DFT results

Within r²SCAN (VASP), S_Ag at the (111) CTB in Ag (space group Fm-3m) (relative to the bulk site) (remark: not checked against measurements) is found to have a site energy at 0.0 Å from the fault center (hexagonal stacking) of -0.024 eV, an E_site at d = 2.4 Å from the fault center (cubic layer) of -0.024 eV and an E_site at d = 4.8 Å from the fault center (cubic layer) of -0.001 eV.